Within LAK on r2SCAN geometries, an O atom (bonded to 2 In and 1 Ga; 3.64 Å from the defect) at an O vacancy holding one H (charge +1; as H on metal; the missing O was bonded to 3 In; nearest metals In at 2.2 Å, In at 2.2 Å, In at 3.0 Å, Zn at 3.2 Å and In at 3.7 Å) in reduced-density amorphous InGaZnO<sub>4</sub> (ρ = 4.75 g cm⁻³) (remark: such values missed their lab check; a learned potential made the glass; the sign means little, as η is near 1) is found to have a C_Q(¹⁷O) of -3.53 MHz.